Calculated properties

According to DFT-r2SCAN, CsCuS (Cmcm) has a cell length a of 5.347 Å, a lattice parameter b of 14.92 Å and a unit-cell parameter c of 5.080 Å.
At the DFT-r2SCAN level, S_O (4-fold site) in Co4B6O13 (I-43m, No. 217) (on 1 of 26 sublattice sites) (remark: not the ground state) shows a cell length a of 7.551 Å, a doped-site bond distance d_avg, averaged over the 4 nearest neighbours of 2.209 Å and a relative change in mean atomic volume of 3.428 %.